formula	case	theory	result
the reactant complex of the gas-phase protolysis RhF6 + (CH3)3CNH2 → Rh((CH3)3CNH)F5 + HF	quartet	ωB97X-D3(BJ)	H–F distance (bond formed in the reaction) 1.68 angstrom; MBO(H–F) for the bond formed during the reaction 0.10
the transition state of the gas-phase silylation MoOF4 + SiHCl3 → MoO(SiCl3)F3 + HF	singlet path	ωB97X-V	H···F separation in the nascent bond 1.23 angstrom; Mayer bond order (MBO) of the H–F bond being formed 0.36
TaF4I + HI → TaF3I2 + HF TS (protolysis, gas phase)	singlet path	ωB97X-D3(BJ)	H···F separation in the nascent bond 1.25 angstrom; Mayer bond order (MBO) of the H–F bond being formed 0.33
pre-reaction complex of the gas-phase protolysis TaF₅ + CH₃C(O)OH → Ta(CH₃C(O)O)F₄ + HF	total electron spin 0	ωB97X-D3(BJ)	H–F distance (bond formed in the reaction) 1.62 angstrom; MBO(H–F) for the bond formed during the reaction 0.10